Simulation summary

Within r2SCAN+D4, from the Fermi surface, Th<sub>2</sub>CH<sub>2</sub> in P-3m1, No. 164 is found to have a mean plasma energy ħω_p of 3.57 eV.